Computed values

Formula & Symmetry & System & Theory & Remark & Net magnetic moment [μB/atom] \\
\hline
(100) Sr2FeReO6 surface & I4/m, #87 & 11.0 Å thick film & HSE06 & doubtful & 0.40 \\
PrTiGe & P4/nmm, #129 & - & TASK & - & 1.65 \\
Nb3ReSe8 & Cm, #8 & free-standing 2D crystal, 2-layer-thick film & HSE06+D3(BJ) & - & 0.17 \\
YbCr2Si2 & I4/mmm, #139 & - & OFR2 & 4f moments left out & 0.04 \\
(100) La3Cu2Sn2 surface & Immm, #71 & 10.9 Å thick film & r2SCAN & - & 0.16 \\
RhCo2Pt & - & (100) film, about 7 Å thick, with Al for the outermost Co & r2SCAN & - & 0.65 \\
MnPd8 & I4/mmm, #139 & - & HSE06 & - & 0.82 \\
(10-10) ZrCoC surface & P-62m, #189 & 10.3 Å thick film & r2SCAN & - & 0.33 \\
KRbReBr6 & F-43m & - & PBEsol & not the ground state & 0.33 \\
NdNi2Ge2 & I4/mmm, #139 & - & PBEsol & - & 0.71 \\
Ti6Al2C & Fm-3m & (111) surface, 14.1 Å film & r2SCAN & - & 0.45 \\
MoMn2B4 & Immm & - & HISS & - & 0.82 \\
MnSi2 & I4/mmm & - & PBEsol & - & 0.30 \\
(010) MnSbS2Cl surface & Pnma, #62 & 5.7 Å thick film & PBEsol & not the ground state & 0.87 \\
Fe2CoAl & F-43m & (110) surface, 6.0 Å film & optB88-vdW & - & 1.42 \\
(110) TiCo2Al3 surface & P4/mmm, #123 & 7.9 Å thick film & HSE06 & - & 0.44 \\